DFT results

## InGaZnO4 [P2/m], Li on Zn's site next to Mg on Zn's site, Ga and Zn ordered in rows, charge -1, atom: Li with 5 O at 1.95 to 2.45 Å, part of the defect
HSE06 ΔSCF on r2SCAN geometries results
remark: such values missed their lab check, which had only other elements
core-level Li 1s binding-energy shift (relative to Li on Zn's site at charge -1): 0.03 eV

## AlN (aluminum nitride), O(N), charge -1, O relaxed off the site, no free-carrier scattering, 1e20 defects/cm³
PBEsol (partly with r2SCAN force constants) + T-matrix and Boltzmann transport results
remark: the same calculation in r2SCAN missed its lab check on dopants that give free carriers; the defect's scattering is probably a little low
mean phonon-defect scattering rate (2 THz): 8.6 ns⁻¹
mean phonon-defect scattering rate (3 THz): 210 ns⁻¹
mean phonon-defect scattering rate (4 THz): 48 ns⁻¹
mean phonon-defect scattering rate (6 THz): 100 ns⁻¹
mean phonon-defect scattering rate (8 THz): 110 ns⁻¹
mean phonon-defect scattering rate (12 THz): 110 ns⁻¹

## one H2 molecule on free-standing graphene with a 21.8° tilt boundary of pentagons and heptagons
RPBE-D3(0) on r2SCAN+rVV10 geometries results
remark: r2SCAN+rVV10 missed its lab check on the few such cases measured
adsorption energy (in its physisorption well, negative if bound): -0.061 eV

## OH-terminated amorphous SiO2 (4.1 OH nm⁻²), reaction O-H* + MoCl5 → O-MoCl4* + HCl at a full inhibitor layer of (3-aminopropyl)triethoxysilane (bound by APTES + H* → SiC7H18NO2* + C2H6O; 1.4 per nm²), less one molecule per cell,, 1.45 nm² cell
r2SCAN+rVV10 results
remark: an unconfirmed saddle; one patch of a glass that a learned potential made; the slab has a lower form
Bader charge of the reacting O atom at the transition state: -1.35 e
Bader charge of the reacting H atom at the transition state: 0.51 e
Bader charge of the reacting Mo atom at the transition state: 2.19 e
Bader charge of the reacting Cl atom at the transition state: -0.51 e

## gas-phase dissociative electron attachment e⁻ + GeH3(iBu) → GeH2(iBu)⁻ + H
CCSD(T)//ωB97X-D3(BJ) results
remark: not checked against measurements
thermochemical threshold energy at 0 K: 2.08 eV

## oxygen vacancy near the a-HfO2/a-Al2O3 interface, 0.9 Å into the amorphous HfO2 from interface 1, total charge +2, reaction: H in the O vacancy + H on a nearby anion → the vacancy + H2
DFT-r2SCAN results
remark: one path at one site in one model; may include a change elsewhere in the stack; the products have a lower arrangement; not checked against measurements
reverse barrier: 0.43 eV
reaction energy (final less initial state): 0.67 eV

## Mo(110), with half a layer of O in threefold hollows (2×1), C atom (in C3H9Si; bonded to 3 H and Si; one of 3 alike) of reacted SiHMe3 (split into C3H9Si (on O) and H (on Mo)), coverage 0.89 per nm²
r2SCAN ΔSCF on r2SCAN+rVV10 geometries results
remark: not checked against measurements; other products may be lower
core-level C 1s binding-energy shift (relative to C bonded to 3 H and Si in gaseous SiHMe3, after adding the adsorbate-free surface's work function): -0.73 eV
initial-state part of the C 1s shift (relative to C bonded to 3 H and Si in gaseous SiHMe3, after adding the adsorbate-free surface's work function): 0.98 eV
final-state (screening) part of the C 1s shift (relative to C bonded to 3 H and Si in gaseous SiHMe3, after adding the adsorbate-free surface's work function): -1.71 eV

## bare Ru(0001) surface, reaction [C6H5N]H* + Ru(dmpd)2 → [C6H5N]Ru(dmpd)* + Hdmpd (Ru(dmpd)2 = bis(2,4-dimethylpentadienyl)ruthenium) at a full inhibitor layer of aniline (bound by aniline → C6H6N* + ½ H2; 1.9 per nm²), 1.57 nm² cell, gas at 10 Pa
transition-state theory on optB88-vdW//r2SCAN+rVV10 results
remark: not checked against measurements; a spectator ligand has slipped on or left its metal; with estimated vibrations
log10 of the net rate per site in s⁻¹, ignoring competing reactions (150 °C): -13.5
log10 of the net rate per site in s⁻¹, ignoring competing reactions (250 °C): -11.5
log10 of the net rate per site in s⁻¹, ignoring competing reactions (350 °C): -10.0

## reaction NiO(OH)(g) + e⁻ → NiO⁻(g) + OH(g)
r2SCAN-D4//ωB97X-D3(BJ) results
remark: not checked against measurements; a ground state's spin is unsure
thermochemical threshold energy at 0 K: 2.06 eV

## monoclinic hafnium oxide [P21/c], nearest-neighbor In(Hf)–C(O) pair, charge +3, at a 3-fold site of O, C1 symmetry, local vibrational mode: the 2nd highest of 3
RPBE at r2SCAN's lattice results
remark: its lab check passed, but had no case like this; the structure may be metastable in r2SCAN
harmonic wavenumber: 946 cm-1

## substrate-free ZrO2 film 6 cation layers thick, cut parallel to the (001) plane of the tetragonal P42/nmc crystal, indexed on a 3.6 × 3.6 × 5.2 Å cell, with 1 NH3 taken up on each face per 26 Å² cell
LDA on r2SCAN+rVV10 geometries results
remark: not checked against measurements; the film left that phase as it relaxed, and what it became depends on the search; sensitive to the arrangement of H
magnitude of the difference between its faces' vacuum levels: 0.03 eV

## In atom adsorbed on the surface of a freestanding 1T-HfS2 monolayer
dielectric-dependent range-separated hybrid r2SCAN results
most stable charge with Fermi level in mid gap: 1 e
highest stable charge: 1 e
lowest stable charge: 0.00 e